formula  case  method  remark  common logarithm of the net per-site reaction rate in s⁻¹ at 150 °C, competition from other reactions ignored  common logarithm of the net per-site reaction rate in s⁻¹ at 250 °C, competition from other reactions ignored  common logarithm of the net per-site reaction rate in s⁻¹ at 350 °C, competition from other reactions ignored
amorphous SiO2 with 4.1×10¹⁴ OH/cm²  reaction O-H* + Mo(cht)(CO)3 → O-Mo(CO)3(cht·H)* (Mo(cht)(CO)3 = tricarbonyl(cycloheptatriene)molybdenum) at a full inhibitor layer of bis(dimethylamino)dimethylsilane (bound by SiMe2(NMe2)2 + H* → SiC4H12N* + C2H7N; 2.1 per nm²), 1.45 nm² surface unit cell, gas-phase pressure of 10 Pa  transition-state theory on ωB97M-V//r2SCAN+rVV10  not checked against measurements; one patch of a glass that a learned potential made; the product can fall back, so it assumes a further step that takes 1 s; the slab has a lower form; with estimated vibrations  -15.5  -15.2  -15.0